We ran optB88-vdW//rev-vdW-DF2 on adsorbed Mo(C6H6) on Mo(110) with preadsorbed O at 8.0 atoms/nm² (1.12 nm² of surface per periodic cell) (remark: the same calculation in rev-vdW-DF2 missed its lab check on clean surfaces) and found that its ΔE_f (vs. Mo(s), CH4(g), H2(g)) is 5.68 eV.
We ran RPBE//rev-vdW-DF2 on CNC(CH3)(O)NC(ads) on Rh(111) (remark: the same calculation in rev-vdW-DF2 missed its lab check) and found that its formation energy with CH4(g), NH3(g), H2O(g) and H2(g) as reference species is 8.43 eV.
When N_O in a-InGaZnO4 (O site with Zn–O = 1.97 Å and In–O = 2.06, 2.20, 2.21 Å before defect formation, E_F = E_CBM, chemical potentials from ½N2 and ½O2) is calculated with r2SCAN (remark: a learned potential made the glass; not checked against measurements, and a related check on crystals missed; one site in one model; the holes would rather be in the valence band), the formation energy in charge state +1 is 6.42 eV.
We ran optB88-vdW//rev-vdW-DF2 on NH2 adsorbed on Ru(0001) precovered with 1.9 chd per nm² (1.59 nm² cell, chd: 1,3-cyclohexadiene) (remark: the same calculation in rev-vdW-DF2 missed its lab check on clean surfaces) and found that its reaction energy of formation from gaseous NH3 and gaseous H2 is -0.68 eV.